DFT results

According to GGA-PBE, molybdenum oxytrichloride (#102) has a maximum on-site magnetic moment of 0.36 μB, a magnetisation μ_0M of 0.00 T and a lowest energy among non-FM spin configurations, referenced to FM of -2 meV per magnetic atom.